Computed values

compound	space group	system	theory	calculated band gap [eV]
ScNi2Ge2(100)	I4/mmm	7.7 Å film	DFT (r2SCAN)	0.00
Co3Si	-	thin film exposing the (100) face, about 8 Å thick	HSE12s	0.00
Pt4S6TeSe	Cm	-	HSE03	0.42
At2Br	C2	-	TASK	1.37
La3Pt2NiZnSn2	Amm2	(010) surface, 19.4 Å film	hybrid DFT (HSE06)	0.00
PbCd2Se3(010)	C2/c	12.3 Å film	DFT (r2SCAN)	1.02
TaRh2Ga	P4/mmm	-	hybrid DFT (HSE06)	0.00
BaCo2Ga5(100)	Immm	10.1 Å film	hybrid DFT (HSE06)	0.00